Computed values

ordered CdTe₀.₇₅S₀.₂₅ (Pmm2) / hybrid DFT (HSE06) / calculated direct band gap: 1.35 eV
HgLi₆S₈Si₃Te₂ (C2) / DFT (r2SCAN) / calculated VBM–CBM gap: 2.5 eV
VZn (Cmme), (001) surface plane / DFT (r2SCAN) / surface energy per unit area: 0.8 J/m^2
PtTe (P6₃/mmc) / DFT (r2SCAN) / shear modulus G: 10 GPa / Young modulus: 30 GPa
Bi₂Pd₅ (I4̄2d) / DFT (r2SCAN) / E_form: 0.0 eV/atom
Ir₄SiTe₇ (R3) / DFT (r2SCAN) / net spin moment: 0.0 μB/atom
N₂OZr₂ (P3̄m1) / DFT (r2SCAN) / average volume per atom: 12 Å3/atom
Ge₂Te₃ (P3̄1m), (0001) surface plane / r2SCAN+rVV10 / surface energy per unit area: 0.2 J/m^2
TiTaN3 (R-3) / DFT (r2SCAN) / shear modulus G: 112 GPa / Young modulus: 295 GPa
Pd15As2 (R-3) / DFT (r2SCAN) / E_form: -0.2 eV/atom
MnInO3 (P63cm) / DFT (r2SCAN) / mean surface energy of the equilibrium morphology: 1.17 J/m^2 / flatness of the equilibrium crystal shape: 1
BaPdPt₂ (Cm), (110) surface plane / DFT (r2SCAN) / surface energy per unit area: 1.1 J/m^2
HfO₅Te (P1̄) / DFT (r2SCAN) / average volume per atom: 12 Å3/atom
Zr3Al (Pm-3m), (110) surface / DFT (r2SCAN) / WF: 3.9 eV
BaGa₂Nb₂O₁₂Sr₃ (Ibam) / hybrid DFT (HSE06) / calculated E_gap with SO coupling: 4.80 eV
AlGa₂Pt₂ (P4̄c2) / r2SCAN+rVV10 / theoretical density: 11.57 g/cc / energy above the convex hull of competing phases: 169 meV per atom / atomisation energy per atom: 5.05 eV/atom / D(EF): 0.33 per eV per atom